First-principles data

At the DFT-PBE level, PdNiGe2 in Pmn21 shows a d_max from Ni to its first coordination shell of 2.946 Å.
According to DFT-PBEsol, FeNi2 in I4/mmm has a Drude plasma energy ħω_p along the c axis of 5.375 eV, a ρ0λ averaged over transport directions of 6.765 10⁻¹⁶ Ω m², a product of resistivity and electron mean free path in the ab plane of 5.680 10⁻¹⁶ Ω m² and a ρλ along the c-axis of 10.95 10⁻¹⁶ Ω m².
According to TPSS, WMo5C6 in Amm2 (-0.5% uniaxial strain along [001]) has an atomic volume of 10.4 Å³/atom.
At the SevenNet-0 (machine-learned potential) level, cotunnite-type SrH2 (-3.6% biaxial strain in the (001) plane, other dimensions held) shows a strain energy per atom of 11.14 meV per atom and a mean in-plane stress (negative in compression) of -3.581 GPa.
According to DFT (LDA), CrMnSb2 in Pnnm (remark: doubtful: it includes the strain energy of another functional's geometry) has a formation energy per atom of 0.19 eV per atom.
At the MACE-MPA-0+D3(BJ) (machine-learned potential) level, GeHfO4 in Cmmm shows a formation energy per atom of -2.75 eV per atom.
At the DFT-PBEsol level, AlNbC2 in P63mc (remark: doubtful: the gap is so narrow that the bands may be inverted) shows a hole eff. mass (directional harmonic avg.) of 0.552 m_e.
At the DFT (r2SCAN) level, TaPtTe4 in P2/m shows an electronic density of states near the Fermi level (within about 0.2 eV) of 0.561 states/eV per atom.
At the DFT-PBEsol level, Y2CH2 in I-4m2 shows an electron effective mass of 1.59 m_e.
According to DFT-PBEsol, ScNbCS in R3m has an atomic volume of 13.9 Å³/atom.
According to PET-OMat-S (machine-learned potential), ScAlS2Se in P2/m has a formation energy per atom of -1.15 eV per atom.
At the revPBE level, Cu2NF in P-4m2 shows a softest optical mode frequency at q = 0 (negative if unstable) of 47.57 cm-1.